First-principles data

Crystal	System	Method	Remark	Result
O vacancy near the amorphous Al2O3/amorphous InGaZnO4 interface	z = 2.5 Å into a-InGaZnO4 (z = 0 at interface 2), bonding neighbors: 1 Ga, 2 In, 1 Zn	r2SCAN meta-GGA	one site in one model; the glass itself may hold the carrier; a nearby site is lower; a lower state of another sort isn't counted; not converged with the cell's size; a lower structure may be missing; the same calculation in HSE06 missed its lab check	E_t − E_v (+2/0), a-InGaZnO4 1.40 eV
O vacancy near the amorphous SiO2/amorphous InGaZnO4 interface	at a depth of 4.3 Å in amorphous InGaZnO4 from interface 2, 4-fold coordinated by Zn	TASK	one site in one model; a metastable level in HSE06; includes a wider rearrangement of the stack; the same calculation in HSE06 missed its lab check	E_t − E_v (+1/0), a-InGaZnO4 1.46 eV